Calculated properties

| compound | symmetry | case | functional | result |
|---|---|---|---|---|
| In2MgNiRh4 | P4/mmm | - | PBEsol+DMFT | maximum dynamically screened moment of a d shell in the paramagnetic state 0.751 μ_B; maximum equal-time d-shell moment 1.140 μ_B |
| CoRhRu | I4mm | - | PBEsol+DMFT | maximum dynamically screened moment of a d shell in the paramagnetic state 0.473 μ_B; maximum equal-time d-shell moment 1.602 μ_B; QP mass enhancement 1.533 |
| NiPSc (010) surface | Pnma | film 3.7 angstroms in thickness | PBEsol+DMFT | maximum dynamically screened moment of a d shell in the paramagnetic state 0.055 μ_B; maximum equal-time d-shell moment 0.976 μ_B; QP mass enhancement 1.075 |
| CoNiP2Sr | I-4m2 | - | PBEsol+DMFT | maximum dynamically screened moment of a d shell in the paramagnetic state 0.301 μ_B; maximum equal-time d-shell moment 1.411 μ_B |
| Co3Hf2NiSi4 | P-4m2 | Ta on the Hf site, substituted fraction x = 1/8 | PBEsol+DMFT | maximum dynamically screened moment of a d shell in the paramagnetic state 0.331 μ_B; maximum equal-time d-shell moment 1.361 μ_B |
| Fe3InPb2 | Cmmm | - | PBEsol+DMFT | maximum dynamically screened moment of a d shell in the paramagnetic state 2.080 μ_B; maximum equal-time d-shell moment 2.471 μ_B |
| CoNi2Sb | P4/mmm | - | PBEsol+DMFT | maximum dynamically screened moment of a d shell in the paramagnetic state 0.321 μ_B; maximum equal-time d-shell moment 1.433 μ_B |
| TiIr | P4/mmm | - | PBEsol+DMFT | maximum dynamically screened moment of a d shell in the paramagnetic state 0.135 μ_B; maximum equal-time d-shell moment 1.569 μ_B; QP mass enhancement 1.123 |
| CaNiO8Pt3 | R-3m | neutral Ni antisite on the Pt site, 26 atoms/cell | PBEsol+DMFT | maximum dynamically screened moment of a d shell in the paramagnetic state 1.895 μ_B; maximum equal-time d-shell moment 1.923 μ_B |
| CrPd6V | P4/mmm | - | PBEsol+DMFT | maximum dynamically screened moment of a d shell in the paramagnetic state 4.127 μ_B; maximum equal-time d-shell moment 4.251 μ_B |
| Al4CoMn3 | P4/mmm | Cd on the Al site (12-fold site), substituted fraction x = 1/16 | PBEsol+DMFT | maximum dynamically screened moment of a d shell in the paramagnetic state 2.794 μ_B; maximum equal-time d-shell moment 3.129 μ_B |
| CoCuIn | Cmcm | - | PBEsol+DMFT | maximum dynamically screened moment of a d shell in the paramagnetic state 0.825 μ_B; maximum equal-time d-shell moment 1.574 μ_B |
| CoFeSb2Ti2 | P-4m2 | neutral vacant Fe site, 24 atoms/cell | PBEsol+DMFT | maximum dynamically screened moment of a d shell in the paramagnetic state 0.956 μ_B; maximum equal-time d-shell moment 1.875 μ_B |
| AsCaNi2Si | I4mm | neutral vacant Ni site, 25 atoms/cell | PBEsol+DMFT | maximum dynamically screened moment of a d shell in the paramagnetic state 0.076 μ_B; maximum equal-time d-shell moment 0.967 μ_B |
| BFe | Cmcm | Be on the Fe site, substituted fraction x = 1/12 | PBEsol+DMFT | maximum dynamically screened moment of a d shell in the paramagnetic state 0.942 μ_B; maximum equal-time d-shell moment 1.906 μ_B |
| C5Ti8 | R-3m | Cl on the C site (site 2 of 3), 20% Cl doping | PBEsol+DMFT | maximum dynamically screened moment of a d shell in the paramagnetic state 0.120 μ_B; maximum equal-time d-shell moment 1.585 μ_B |